* monoclinic In2Ga4As5Sb (Pm, no. 6), substitutional Fe on the Ga site (site 1 of 4), 1 out of 8: GGA-PBEsol (remark: doubtful: the moment doesn't fit the electron count, so bands are partly filled on this k-mesh) calculated gap between filled and empty levels 0.000 eV
* LuH2O2Cl (Pnma), N substituting for O (site 1 of 2), 1 in 16: DD-RSH-CAM calculated gap between filled and empty levels 4.771 eV, net spin moment of the cell 1 μB
* monoclinic Ga2Al2As3Sb (Cm, no. 8), neutral vacant Sb site (site 1 of 2), supercell of 48 atoms: HSE calculated gap between filled and empty levels 0.000 eV
* monoclinic Lu2O3 (C2/m, no. 12), substitutional P on the O site (site 2 of 5), 1 out of 18: r2SCAN+D3(BJ) calculated gap between filled and empty levels 1.146 eV
* tetragonal ordered PbS0.25Se0.75 (P4/mmm, no. 123), neutral vacant Se site (site 1 of 2), supercell of 32 atoms: LDA calculated gap between filled and empty levels 0.000 eV
* rhombohedral Ba3V2O8 (R-3m, no. 166), substitutional P on the O site (5-fold site), with 3.12% phosphorus: r²SCAN calculated gap between filled and empty levels 0.953 eV
* rhombohedral Mg2Cd3S4Te (R3m, no. 160), neutral vacant Mg site (next to 1 S and 3 Te), supercell of 40 atoms: HSE calculated gap between filled and empty levels 0.000 eV
* triclinic K2PbSSe (P-1, no. 2), neutral vacant S site, supercell of 30 atoms: LDA calculated gap between filled and empty levels 0.525 eV
* monoclinic In7P2Sb5 (Cm, no. 8), neutral antisite In on the Sb sublattice (site 4 of 5), supercell of 42 atoms: HISS (remark: doubtful: the moment doesn't fit the electron count, so bands are partly filled on this k-mesh) calculated gap between filled and empty levels 0.000 eV, net spin moment of the cell 1 μB, largest spin moment on one atom 0.121 μB
* orthorhombic ordered GaAs0.375Sb0.625 (Amm2, no. 38), neutral antisite Ga on the As sublattice (site 2 of 2), supercell of 32 atoms: SG4 calculated gap between filled and empty levels 0.000 eV
* MgZn6O7 (R3m), neutral H interstitial, 42-atom cell: BLYP calculated gap between filled and empty levels 0.000 eV
* monoclinic Ge2Si (C2, no. 5), neutral vacant Ge site (site 4 of 4), supercell of 24 atoms: N12 calculated gap between filled and empty levels 0.000 eV
* AgInTe2 (I-42d), Ta substituting for Ag, 12.5% Ta: HSE (remark: doubtful: the moment doesn't fit the electron count, so bands are partly filled on this k-mesh) calculated gap between filled and empty levels 0.000 eV, net spin moment of the cell 1.75 μB, largest spin moment on one atom 1.055 μB
* SrCa3Hf4O12 (Pm), P substituting for O (site 4 of 8), 1 in 24: DSH calculated gap between filled and empty levels 2.696 eV, net spin moment of the cell 1 μB, largest spin moment on one atom 0.497 μB
* MgCd3Zn2O6 (Pm): GGA-PBEsol calculated gap between filled and empty levels 0.177 eV, calculated widest gap near the Fermi level 0.210 eV
* monoclinic FeSeS (P21/c, no. 14), neutral vacant Fe site, supercell of 24 atoms: LDA calculated gap between filled and empty levels 0.041 eV
* orthorhombic Mg3WN3 (Cmcm, no. 63), substitutional O on the N site (site 1 of 2), with 8.33% oxygen: HSE calculated gap between filled and empty levels 0.000 eV
* trigonal Rb3KNa2Bi2 (P3m1, no. 156), substitutional Te on the Bi site (site 1 of 2), 1 out of 8: r2SCAN+rVV10 calculated gap between filled and empty levels 0.000 eV
* HBiSe2O6, neutral vacant Se site (site 1 of 2) in a sheet, supercell of 30 atoms: r2SCAN+D3(BJ) calculated gap between filled and empty levels 1.672 eV
* Ca2Al2O5 (Ima2), Sb substituting for Ca, 1 in 8: DD-RSH-CAM calculated gap between filled and empty levels 3.191 eV, net spin moment of the cell 1 μB
* cubic Mg6ZrO8 (Fm-3m, no. 225), substitutional P on the O site (5-fold site), 1 out of 32: DD-r2SCANH calculated gap between filled and empty levels 3.491 eV, net spin moment of the cell 1 μB, largest spin moment on one atom 0.542 μB
* trigonal HgZn2STe2 (P3m1, no. 156), neutral vacant Hg site, supercell of 24 atoms: GGA-PBEsol calculated gap between filled and empty levels 0.000 eV
* monoclinic H4CoO2Br2 (C2/m, no. 12), neutral Kr interstitial, supercell of 27 atoms: HSE calculated gap between filled and empty levels 3.631 eV, net spin moment of the cell 9 μB, largest spin moment on one atom 2.622 μB
* triclinic CdHgSeTe (P1, no. 1), substitutional Cl on the Te site (site 2 of 3), 1 out of 9: rev-vdW-DF2 calculated gap between filled and empty levels 0.000 eV